Calculated properties

- ScHfTi [P-6m2]: r2SCAN real dielectric function ε_1(633 nm) 7.9, imaginary permittivity ε″ at 633 nm 26
- Ni5Ta2 [Ibam, #72]: r2SCAN real dielectric function ε_1(633 nm) 2.8, imaginary permittivity ε″ at 633 nm 32
- RhPd2Sn4 [C2/m]: r2SCAN real dielectric function ε_1(633 nm) -3.5, imaginary permittivity ε″ at 633 nm 19
- C2NV6 [P-3m1, #164]: r2SCAN real dielectric function ε_1(633 nm) 3.2, imaginary permittivity ε″ at 633 nm 27